DFT results

amorphous HfO2 with 6.7×10¹⁴ OH/cm², reaction O-H* + HfCp2Me2 → O-Hf(C5H5)Me2* + CpH (HfCp2Me2 = bis(cyclopentadienyl)dimethylhafnium), 1.19 nm² periodic slab, gas held at 10 Pa / transition-state theory on rev-vdW-DF2//r2SCAN+rVV10 (remark: this method missed its lab check on sticking probabilities; one patch of a glass that a learned potential made; with estimated vibrations) / log10 of net reaction events per site per second at 150 °C, disregarding competing reactions -6.2 / log10 of net reaction events per site per second at 250 °C, disregarding competing reactions -5.5 / log10 of net reaction events per site per second at 350 °C, disregarding competing reactions -5.1 / log10 of net reaction events per site per second at 450 °C, disregarding competing reactions -4.7
non-crystalline Si3N4 with 4.3 surface NH2 and 4.3 surface NH per square nanometer, reaction Ru(tmm)(CO)3 → Ru(tmm)(CO)2* + CO (Ru(tmm)(CO)3 = tricarbonyl(trimethylenemethane)ruthenium) at a full inhibitor layer of 1,2,4-triazole (bound by triazole + NH2* → C2H2N3* + NH3; 3.4 per nm²), less one molecule per cell,, 1.16 nm² periodic slab, gas held at 10 Pa / transition-state theory on optB88-vdW//r2SCAN+rVV10 (remark: not checked against measurements; its edge-sharing tetrahedra may be unusually reactive; one patch of a glass that a learned potential made; the slab has a lower form; with estimated vibrations) / log10 of net reaction events per site per second at 150 °C, disregarding competing reactions -12.2 / log10 of net reaction events per site per second at 250 °C, disregarding competing reactions -9.9 / log10 of net reaction events per site per second at 350 °C, disregarding competing reactions -8.4
bare Ru(0001), reaction HfCp(NMe2)3 → C11H22HfN3* + H* (by C-H scission; HfCp(NMe2)3 = (cyclopentadienyl)tris(dimethylamido)hafnium) at a full inhibitor layer of 1,2,4-triazole (bound by triazole → C2H3N3*; 3.8 per nm²), 1.57 nm² cell, gas at 10 Pa / transition-state theory on rev-vdW-DF2//r2SCAN+rVV10 (remark: not checked against measurements; assumes that the H is carried off; with estimated vibrations) / log10 of net reaction events per site per second at 150 °C, disregarding competing reactions -10.6 / log10 of net reaction events per site per second at 250 °C, disregarding competing reactions -9.9 / log10 of net reaction events per site per second at 350 °C, disregarding competing reactions -9.4
clean TiN(100) surface, reaction Ru(tmm)(CO)3 → Ru(tmm)(CO)2* + CO* (Ru(tmm)(CO)3 = tricarbonyl(trimethylenemethane)ruthenium) at a full inhibitor layer of ethanethiol (bound by EtSH → C2H5S* + ½ H2; 5.0 per nm²), less one molecule per cell,, 1.78 nm² periodic slab, gas held at 10 Pa / transition-state theory on r2SCAN+rVV10 (remark: not checked against measurements; a higher saddle may lie on the way; from a constrained structure, not a true saddle; with estimated vibrations) / log10 of net reaction events per site per second at 150 °C, disregarding competing reactions -17.9 / log10 of net reaction events per site per second at 250 °C, disregarding competing reactions -14.9 / log10 of net reaction events per site per second at 350 °C, disregarding competing reactions -12.9
clean (110) facet of W, reaction HfCp2Me2 → Hf(C5H5)2Me* + Me* (HfCp2Me2 = bis(cyclopentadienyl)dimethylhafnium) at a full inhibitor layer of acetic acid (bound by AcOH → C2H3O2* + ½ H2; 7.4 per nm²), less one molecule per cell,, 1.48 nm² periodic slab, gas held at 10 Pa / transition-state theory on r2SCAN+rVV10 (remark: not checked against measurements; from a constrained structure, not a true saddle; the final products' energy is unknown; the inhibitors move aside, over an unknown barrier; with estimated vibrations) / log10 of net reaction events per site per second at 150 °C, disregarding competing reactions -59.6 / log10 of net reaction events per site per second at 250 °C, disregarding competing reactions -49.0 / log10 of net reaction events per site per second at 350 °C, disregarding competing reactions -41.7
amorphous SiO2 with 4.1 OH per nm², reaction O-H* + Ru(tmm)(CO)3 → O-Ru(CO)3(tmm·H)* (Ru(tmm)(CO)3 = tricarbonyl(trimethylenemethane)ruthenium) at a full inhibitor layer of pivalic acid (bound by tBuCOOH + OH* → C5H9O2* + H2O; 2.8 per nm²), less one molecule per cell,, 1.45 nm² cell, gas at 10 Pa / transition-state theory on optB88-vdW//r2SCAN+rVV10 (remark: not checked against measurements; an unconfirmed saddle; one patch of a glass that a learned potential made; the product can fall back, so it assumes a further step that takes 1 s; the slab has a lower form; with estimated vibrations) / log10 of net reaction events per site per second at 150 °C, disregarding competing reactions -8.7 / log10 of net reaction events per site per second at 250 °C, disregarding competing reactions -8.3 / log10 of net reaction events per site per second at 350 °C, disregarding competing reactions -9.2
clean (110) facet of Mo, reaction SiH2(NEt2)2 → C8H21N2Si* + H* (by C-H scission; SiH2(NEt2)2 = bis(diethylamino)silane), 1.12 nm² periodic slab, gas held at 10 Pa / transition-state theory on r2SCAN+rVV10 (remark: this method missed its lab check on sticking probabilities; crowded by its periodic images; with estimated vibrations) / log10 of net reaction events per site per second at 150 °C, disregarding competing reactions 4.3 / log10 of net reaction events per site per second at 250 °C, disregarding competing reactions 4.2 / log10 of net reaction events per site per second at 350 °C, disregarding competing reactions 4.2 / log10 of net reaction events per site per second at 450 °C, disregarding competing reactions 4.2
amorphous Al2O3 with 7.2×10¹⁴ OH/cm², reaction C2H3O2* + H* → AcOH at a full inhibitor layer of acetic acid (bound by AcOH + OH* → C2H3O2* + H2O; 5.4 per nm²), 1.11 nm² supercell / transition-state theory on optB88-vdW//r2SCAN+rVV10 (remark: r2SCAN+rVV10 missed its lab check on layers' densities and losses; an unconfirmed saddle; one patch of a glass that a learned potential made; other bonds change too; the loss may only thin the layer; the slab has a lower form; with estimated vibrations) / log10 of net reaction events per site per second at 150 °C, disregarding competing reactions -6.6 / log10 of net reaction events per site per second at 250 °C, disregarding competing reactions -2.8 / log10 of net reaction events per site per second at 350 °C, disregarding competing reactions -0.2 / log10 of net reaction events per site per second at 450 °C, disregarding competing reactions 1.7
amorphous Ta2O5 with 4.7×10¹⁴ OH/cm², reaction O-H* + Ru(tmm)(CO)3 → O-Ru(CO)3(tmm·H)* (Ru(tmm)(CO)3 = tricarbonyl(trimethylenemethane)ruthenium), 1.27 nm² periodic slab, gas held at 10 Pa / transition-state theory on HSE06-D3(BJ)//r2SCAN+rVV10 (remark: r2SCAN+rVV10 missed its lab check on sticking probabilities; a lower path may exist; one patch of a glass that a learned potential made; the product can fall back, so it assumes a further step that takes 1 s; the slab has a lower form) / log10 of net reaction events per site per second at 150 °C, disregarding competing reactions -3.9 / log10 of net reaction events per site per second at 250 °C, disregarding competing reactions -5.9 / log10 of net reaction events per site per second at 350 °C, disregarding competing reactions -7.2 / log10 of net reaction events per site per second at 450 °C, disregarding competing reactions -8.2
clean (111) facet of Cu, reaction [CH3S]* + Ru(tmm)(CO)3 → [CH3S]Ru(tmm)(CO)2* + CO (Ru(tmm)(CO)3 = tricarbonyl(trimethylenemethane)ruthenium) at a full inhibitor layer of methanethiol (bound by MeSH → CH3S* + ½ H2; 6.1 per nm²), 1.48 nm² periodic slab, gas held at 10 Pa / transition-state theory on optB88-vdW//r2SCAN+rVV10 (remark: not checked against measurements; an unconfirmed saddle; with estimated vibrations) / log10 of net reaction events per site per second at 150 °C, disregarding competing reactions -15.8 / log10 of net reaction events per site per second at 250 °C, disregarding competing reactions -12.9 / log10 of net reaction events per site per second at 350 °C, disregarding competing reactions -10.9
hydroxylated monoclinic ZrO2(-111) facet bearing 4.5 bridging OH groups per square nanometer, reaction O-H* + HfCp(NMe2)3 → O-Hf(NMe2)3* + CpH (HfCp(NMe2)3 = (cyclopentadienyl)tris(dimethylamido)hafnium), 1.33 nm² periodic slab, gas held at 10 Pa / transition-state theory on optB88-vdW//r2SCAN+rVV10 (remark: r2SCAN+rVV10 missed its lab check on sticking probabilities; a lower, reacted state exists; includes a rearrangement of the surface; other bonds change too; with estimated vibrations) / log10 of net reaction events per site per second at 150 °C, disregarding competing reactions 2.1 / log10 of net reaction events per site per second at 250 °C, disregarding competing reactions 0.6 / log10 of net reaction events per site per second at 350 °C, disregarding competing reactions -0.5 / log10 of net reaction events per site per second at 450 °C, disregarding competing reactions -1.2